Si dangling bond back-bonded to two Si and one O near the interface of the HfO2/SiO2/Si(001) stack, 0.6 Å into the Si from interface 1, the upper (001) face of Si against SiO2, total charge 0, reaction: Si-F + H2O → Si-OH + HF
functional: RPBE
remark: one path at one site in one model; not checked against measurements
energy of the initial state with respect to a lone neutral passivated site and a free H2O molecule: 1.81 eV
energy of the transition state with respect to a lone neutral passivated site and a free H2O molecule: 2.89 eV
final-state energy EFS measured from the neutral passivated site and gas-phase H2O at infinite separation: -0.01 eV

a Si dangling bond (backed by two C and one N) near the interface of nitrided SiO2 on 4H-SiC(11-20), 0.6 Å into the 4H-SiC from interface 2, total charge 0, reaction: Si-H + H2O → Si-OH + H2
functional: RPBE
remark: one path at one site in one model; an end point may not be fully relaxed; not checked against measurements
energy of the initial state with respect to a lone neutral passivated site and a free H2O molecule: 2.02 eV
energy of the transition state with respect to a lone neutral passivated site and a free H2O molecule: 2.40 eV
final-state energy EFS measured from the neutral passivated site and gas-phase H2O at infinite separation: -0.06 eV

Si dangling bond with two N and one O back bonds near the Si(001)/Si4O5N2 interface, 4.1 Å into the amorphous Si4O5N2 from interface 1, total charge 0, reaction: Si-F + H2O → Si-OH + HF
functional: RPBE
remark: one path at one site in one model; an end point may not be fully relaxed; not checked against measurements
energy of the initial state with respect to a lone neutral passivated site and a free H2O molecule: 0.44 eV
energy of the transition state with respect to a lone neutral passivated site and a free H2O molecule: 2.12 eV

a Si dangling bond (backed by two N and one O) near the interface of Si2N2O on Si(001), 3.4 Å into the amorphous Si2N2O from interface 2, total charge 0, reaction: Si-F + H2O → Si-OH + HF
functional: r2SCAN+rVV10
remark: one path at one site in one model; not checked against measurements
energy of the initial state with respect to a lone neutral passivated site and a free H2O molecule: 0.05 eV
energy of the transition state with respect to a lone neutral passivated site and a free H2O molecule: 1.52 eV

Si dangling bond with two Ge back bonds and one O back bond near the interface between a HfO2/SiO2 stack and Si0.75Ge0.25(001) strained to the Si lattice constant, 0.4 Å into the Si0.75Ge0.25 from interface 4, the lower (001) face of Si0.75Ge0.25 against SiO2, total charge 0, reaction: among the atoms of Si-Cl + H2O, a step that breaks Si-Cl and forms Si-O, Hf-Cl and Cl-H
functional: r2SCAN meta-GGA
remark: one path at one site in one model; the reactants have a lower arrangement; not checked against measurements
energy of the initial state with respect to a lone neutral passivated site and a free H2O molecule: 0.21 eV

Si0.75Ge0.25(001)/SiO2 interface with Si0.75Ge0.25 pseudomorphically strained to Si, Si dangling bond (backed by two Si and one Ge, a centre of the Pb family) near the interface, 0.9 Å into the Si0.75Ge0.25 from interface 1, total charge 0, reaction: Si-Cl + H2O → Si-OH + HCl
functional: RPBE
remark: one path at one site in one model; not checked against measurements
energy of the initial state with respect to a lone neutral passivated site and a free H2O molecule: 0.84 eV
energy of the transition state with respect to a lone neutral passivated site and a free H2O molecule: 1.47 eV
final-state energy EFS measured from the neutral passivated site and gas-phase H2O at infinite separation: 1.35 eV

Si DB with three O nearest neighbours near the Si(001)/SiO2 interface (model #2), 2.6 Å into the amorphous SiO2 from interface 1, total charge 0, reaction: Si-H + H2O → Si-OH + H2
functional: HISS
remark: one path at one site in one model; not checked against measurements
energy of the initial state with respect to a lone neutral passivated site and a free H2O molecule: -0.14 eV
energy of the transition state with respect to a lone neutral passivated site and a free H2O molecule: 1.80 eV

a Si dangling bond (backed by three N) near the interface of Si3N4 on the polar faces of GaN, 1.0 Å into the amorphous Si3N4 from interface 2, the N face, (000-1), of GaN against Si3N4, total charge 0, reaction: Si-H + H2O → Si-OH + H2
functional: HSE06 hybrid DFT
remark: one path at one site in one model; not checked against measurements
energy of the initial state with respect to a lone neutral passivated site and a free H2O molecule: 0.05 eV
energy of the transition state with respect to a lone neutral passivated site and a free H2O molecule: 1.93 eV
final-state energy EFS measured from the neutral passivated site and gas-phase H2O at infinite separation: 0.42 eV